DFT results

unsupported (112) nanosheet comprising 8 cationic layers of t-HfO₂ (P42/nmc), hkl in the 3.6 × 3.6 × 5.2 Å cell setting, 2 H₂O/36 Å² adsorbed on each face by r²SCAN+rVV10 (remark: not checked against measurements; it may have no barrier to the lower form; only metastable) -> E_rel w.r.t. monoclinic P21/c bulk and H₂O(g) at 0 K 185.9 meV per cation, E_rel with respect to the lowest minimum located for this film 78 meV per cation